Calculated properties

freestanding (110)-oriented HfO2 thin film 8 cation layers thick, cut from the ferroelectric orthorhombic Pca2_1 phase, polar axis c, in-plane lattice relaxed, with areas as cut, bare by r²SCAN on r²SCAN+rVV10 geometries (remark: not checked against measurements) → surface energy (mean of both faces) 1.80 J/m2, energy relative to the bulk monoclinic (P21/c) phase 573.6 meV per cation, energy of the crystal that it was cut from relative to the bulk monoclinic (P21/c) phase 61.7 meV per cation, magnitude of the difference between its faces' vacuum levels 0.00 eV
a free-standing (010) film of 8 cation layers cut from antipolar orthorhombic (Pbca) ZrO2, indexed on a 10.1 × 5.3 × 5.1 Å cell, bare by LDA on r²SCAN+rVV10 geometries (remark: not checked against measurements) → surface energy (mean of both faces) 1.80 J/m2, energy relative to the bulk monoclinic (P21/c) phase 385.6 meV per cation, energy of the crystal that it was cut from relative to the bulk monoclinic (P21/c) phase 26.4 meV per cation, magnitude of the difference between its faces' vacuum levels 0.00 eV
freestanding (112)-oriented tetragonal Hf0.5Zr0.5O2 (P42/nmc) thin film with a thickness of 16 cation layers, indexed on a 3.6 × 3.6 × 5.2 Å cell, Hf and Zr in alternate planes, bare by one-shot HSE06 on r²SCAN+rVV10 orbitals and geometries (remark: not checked against measurements; it may have no barrier to the lower form; only metastable) → surface energy (mean of both faces) 1.52 J/m2, energy relative to the bulk monoclinic (P21/c) phase 343.6 meV per cation